Simulation summary

When an O atom (bonded to 2 In and 1 Ga; 2.88 Å from the defect) at an O vacancy holding two H (charge +2; as one H on metal and a hydroxyl; the missing O was bonded to 1 In and 2 Ga; nearest metals In at 2.0 Å, Ga at 2.2 Å, Ga at 2.2 Å, Ga at 3.2 Å and In at 3.3 Å) in amorphous In-Ga oxide (In:Ga = 1:1) is calculated with r2SCAN (remark: such values missed their lab check; a learned potential made the glass; the structure isn't a minimum in HSE06), the quadrupole coupling C_Q of ¹⁷O is 3.55 MHz and the field-gradient asymmetry η is 0.50. When an O atom (bonded to 1 In, 1 Ga and 2 Zn; to 2 In and 1 Zn without the defect; 2.60 Å from the defect) at interstitial H (charge -1; as a hydroxyl; nearest metals Ga at 2.4 Å, Ga at 2.5 Å, Zn at 2.5 Å, Ga at 2.6 Å and In at 2.7 Å) in a-InGaZnO4 cooled at a rate of 3 × 10¹² K/s is calculated with r2SCAN (remark: such values missed their lab check; a learned potential made the glass; metals trap two of the electrons, and in HSE06 such forms are almost never as stable as charge +1; includes a lasting rearrangement of the glass; the sign means little, as η is near 1), the quadrupole coupling C_Q of ¹⁷O is -2.87 MHz and the field-gradient asymmetry η is 0.92. When an O atom (bonded to 3 In; to 3 In and 1 Ga without the defect; 3.22 Å from the defect) at interstitial H (charge -1; as a hydroxyl; nearest metals Ga at 2.5 Å, In at 2.6 Å, Ga at 2.7 Å, In at 2.7 Å and In at 3.5 Å) in amorphous InGaO_x (In/Ga = 1/2) is calculated with LAK on r²SCAN geometries (remark: such values missed their lab check; a learned potential made the glass; metals trap two of the electrons, and in HSE06 such forms are almost never as stable as charge +1; includes a lasting rearrangement of the glass), the quadrupole coupling C_Q of ¹⁷O is 2.97 MHz. When an O atom (bonded to 4 Zn; 3.03 Å from the defect) at interstitial H (charge -1; as a hydroxyl; nearest metals Zn at 2.4 Å, In at 2.5 Å, Zn at 2.6 Å, In at 2.6 Å and Zn at 2.8 Å) in amorphous InZnO_x (In/Zn = 1/3) is calculated with LAK on r²SCAN geometries (remark: such values missed their lab check; a learned potential made the glass; metals trap two of the electrons, and in HSE06 such forms are almost never as stable as charge +1; includes a lasting rearrangement of the glass), the quadrupole coupling C_Q of ¹⁷O is 2.00 MHz. We ran r2SCAN on an O atom (bonded to 3 In and 1 Zn at 2.09 to 2.28 Å) in amorphous In-Ga-Zn oxide (In:Ga:Zn = 5:1:6) (defect-free, quenched sample 3) (remark: such values missed their lab check; a learned potential made the glass) and found that its quadrupole coupling C_Q of ¹⁷O is -1.18 MHz and its field-gradient asymmetry η is 0.48. When an O atom (bonded to 2 Ga and 1 Zn; 2.40 Å from the defect) at an O vacancy holding one H (charge -1; as H on metal; the missing O was bonded to 1 In and 2 Ga; nearest metals In at 1.6 Å, Ga at 1.7 Å, Ga at 2.0 Å, Zn at 3.4 Å and In at 3.8 Å) in amorphous oxide with a metal composition of In:Ga:Zn = 1:2:1 is calculated with HSE06 on r²SCAN geometries (remark: such values missed their lab check; a learned potential made the glass; metals trap two of the electrons, and in HSE06 such forms are almost never as stable as charge +1), the quadrupole coupling C_Q of ¹⁷O is 4.84 MHz. When an O atom (neighbours Ga at 1.88 Å (which has 5 O), Zn at 2.08 Å (5 O), In at 2.09 Å (5 O), Zn at 2.19 Å (5 O); 3.2 Å from the defect) at an O vacancy holding one H (charge +1; as H on metal; the missing O was bonded to 3 In; nearest metals In at 2.1 Å, In at 2.2 Å, In at 2.6 Å, Zn at 3.3 Å and Zn at 3.5 Å) in amorphous oxide with a metal composition of In:Ga:Zn = 3:1:2 is calculated with HSE06 on r²SCAN geometries (remark: such values missed their lab check; a learned potential made the glass), the quadrupole coupling C_Q of ¹⁷O is 3.63 MHz and the field-gradient asymmetry η is 0.81. We ran HSE06 on r²SCAN geometries on an O atom (of a hydroxyl; neighbours Ga at 1.90 Å (which has 4 O), Zn at 2.14 Å (4 O), Zn at 2.33 Å (4 O); H at 0.989 Å; 0.99 Å from the defect) at interstitial H (charge +1; as a hydroxyl; nearest metals Ga at 2.4 Å, Ga at 2.6 Å, Zn at 2.6 Å, Zn at 2.6 Å and Zn at 2.6 Å) in amorphous GaZnO_x (Ga/Zn = 1/1) (remark: such values missed their lab check; a learned potential made the glass; includes a lasting rearrangement of the glass) and found that its quadrupole coupling C_Q of ¹⁷O is -5.36 MHz and its field-gradient asymmetry η is 0.12. We ran LAK on r²SCAN geometries on an O atom (bonded to 3 Ga and 1 Zn; 3.50 Å from the defect) at an O vacancy (charge 0; the missing O was bonded to 1 In and 2 Ga; nearest metals Ga at 1.5 Å, Ga at 1.5 Å, In at 2.3 Å, Ga at 2.7 Å and Ga at 3.5 Å) in amorphous oxide with a metal composition of In:Ga:Zn = 2:3:1 (remark: such values missed their lab check; a learned potential made the glass) and found that its quadrupole coupling C_Q of ¹⁷O is 2.59 MHz. We ran HSE06 on r²SCAN geometries on an O atom (bonded to 2 In and 1 Zn; 3.52 Å from the defect) at an O vacancy (charge +2; the missing O was bonded to 4 In; nearest metals In at 2.0 Å, In at 2.1 Å, In at 2.3 Å, In at 2.6 Å and In at 3.4 Å) in amorphous In-Zn oxide (In:Zn = 2:1) (remark: such values missed their lab check; a learned potential made the glass) and found that its quadrupole coupling C_Q of ¹⁷O is 5.34 MHz. We ran LAK on r²SCAN geometries on an O atom (bonded to 2 In, 1 Ga and 1 Zn; 2.84 Å from the defect) at an O vacancy holding two H (charge 0; as two H on metals; the missing O was bonded to 1 In and 2 Zn; nearest metals Zn at 2.2 Å, In at 2.2 Å, Zn at 2.4 Å, In at 2.9 Å and Zn at 3.2 Å) in amorphous oxide with a metal composition of In:Ga:Zn = 2:1:3 (remark: such values missed their lab check; a learned potential made the glass) and found that its quadrupole coupling C_Q of ¹⁷O is -2.41 MHz. We ran r²SCAN with semicore states on an O atom (bonded to 1 Ga and 3 Zn at 1.94 to 2.11 Å) in amorphous oxide with a metal composition of In:Ga:Zn = 4:2:3 (non-defective cell, melt-quench realization 4) (remark: such values missed their lab check; a learned potential made the glass) and found that its quadrupole coupling C_Q of ¹⁷O is 3.07 MHz. We ran HSE06 on r²SCAN geometries on an O atom (bonded to 1 In, 2 Ga and 1 Zn at 1.83 to 2.39 Å) in amorphous oxide with a metal composition of In:Ga:Zn = 4:1:1 (non-defective cell, melt-quench realization 1) (remark: such values missed their lab check; a learned potential made the glass) and found that its quadrupole coupling C_Q of ¹⁷O is -3.85 MHz. When an O atom (bonded to 1 In, 1 Ga and 1 Zn at 1.79 to 2.08 Å) in amorphous oxide with a metal composition of In:Ga:Zn = 2:2:1 (non-defective cell, melt-quench realization 1) is calculated with HSE06 on r²SCAN geometries (remark: such values missed their lab check; a learned potential made the glass), the quadrupole coupling C_Q of ¹⁷O is 5.45 MHz. When an O atom (bonded to 3 Ga at 1.87 to 1.88 Å) in Ga2O3 in the amorphous state (non-defective cell, melt-quench realization 4) is calculated with HSE06 on r²SCAN geometries (remark: such values missed their lab check; a learned potential made the glass), the quadrupole coupling C_Q of ¹⁷O is 6.42 MHz. We ran HSE06 on r²SCAN geometries on an O atom (bonded to 4 In at 2.13 to 2.40 Å) in amorphous In-Ga oxide (In:Ga = 3:1) (defect-free, quenched sample 1) (remark: such values missed their lab check; a learned potential made the glass; the sign means little, as η is near 1) and found that its quadrupole coupling C_Q of ¹⁷O is 2.43 MHz. We ran HSE06 on r²SCAN geometries on an O atom (bonded to 1 Ga and 3 Zn at 1.87 to 2.04 Å) in amorphous oxide with a metal composition of In:Ga:Zn = 1:1:4 (non-defective cell, melt-quench realization 3) (remark: such values missed their lab check; a learned potential made the glass) and found that its quadrupole coupling C_Q of ¹⁷O is 2.50 MHz. We ran r2SCAN on an O atom (bonded to 4 Ga; 2.32 Å from the defect) at interstitial H (charge -1; as a hydroxyl; nearest metals Ga at 2.4 Å, Ga at 2.4 Å, Ga at 2.4 Å, Ga at 2.5 Å and Ga at 2.8 Å) in amorphous oxide with a metal composition of In:Ga:Zn = 1:4:1 (remark: such values missed their lab check; a learned potential made the glass; it may ionize in a larger cell; metals trap two of the electrons, and in HSE06 such forms are almost never as stable as charge +1) and found that its quadrupole coupling C_Q of ¹⁷O is 3.71 MHz and its field-gradient asymmetry η is 0.40. We ran LAK on r²SCAN geometries on an O atom (bonded to 2 In and 1 Ga; to 2 In and 2 Ga without the defect; 3.34 Å from the defect) at an O vacancy holding two H (charge +2; as one H on metal and a hydroxyl; the missing O was bonded to 1 In, 1 Ga and 1 Zn; nearest metals Ga at 1.8 Å, Zn at 2.1 Å, In at 2.1 Å, Ga at 3.0 Å and Zn at 3.6 Å) in amorphous oxide with a metal composition of In:Ga:Zn = 2:1:1 (remark: such values missed their lab check; a learned potential made the glass; includes a lasting rearrangement of the glass; the sign means little, as η is near 1) and found that its quadrupole coupling C_Q of ¹⁷O is -3.50 MHz. We ran r2SCAN on an O atom (neighbours Ga at 1.80 Å (which has 4 O), Ga at 1.82 Å (3 O), In at 2.16 Å (6 O); 2.61 Å from the defect) at an O vacancy holding one H (charge +1; as H on metal; the missing O was bonded to 1 In and 2 Ga; nearest metals Ga at 1.9 Å, Ga at 1.9 Å, In at 2.7 Å, Zn at 3.4 Å and In at 3.5 Å) in amorphous In-Ga-Zn oxide (In:Ga:Zn = 1:3:2) (remark: such values missed their lab check; a learned potential made the glass) and found that its quadrupole coupling C_Q of ¹⁷O is 4.79 MHz and its field-gradient asymmetry η is 0.54. When an O atom (bonded to 3 In and 1 Zn; 2.51 Å from the defect) at an O vacancy (charge +2; the missing O was bonded to 3 In and 1 Zn; nearest metals Zn at 2.3 Å, In at 2.3 Å, In at 2.4 Å, In at 2.7 Å and Zn at 3.1 Å) in amorphous oxide with a metal composition of In:Ga:Zn = 10:1:1 is calculated with r2SCAN (remark: such values missed their lab check; a learned potential made the glass; the sign means little, as η is near 1), the quadrupole coupling C_Q of ¹⁷O is -1.77 MHz and the field-gradient asymmetry η is 0.94. We ran HSE06 on r²SCAN geometries on an O atom (bonded to 2 In and 2 Ga; 3.91 Å from the defect) at interstitial H (charge -1; as H on metal; nearest metals Ga at 1.5 Å, Ga at 2.5 Å, In at 2.5 Å, Ga at 3.0 Å and Ga at 3.2 Å) in amorphous In-Ga oxide (In:Ga = 1:5) (remark: such values missed their lab check; a learned potential made the glass; usually not the lowest form at this charge; includes a lasting rearrangement of the glass; the sign means little, as η is near 1) and found that its quadrupole coupling C_Q of ¹⁷O is 3.50 MHz. When an O atom (bonded to 4 In at 2.09 to 2.18 Å) in In2O3 in the amorphous state (non-defective cell, melt-quench realization 4) is calculated with r²SCAN with semicore states (remark: such values missed their lab check; a learned potential made the glass), the quadrupole coupling C_Q of ¹⁷O is -2.14 MHz.